Calculations on a (010) film of InPt5 (about 8 Å thick ({110} on the underlying cubic axes), with Pd for the outermost Pt) with MS-PBEl yield a density of states within about 0.2 eV of the Fermi level of 1.200 states/eV per atom.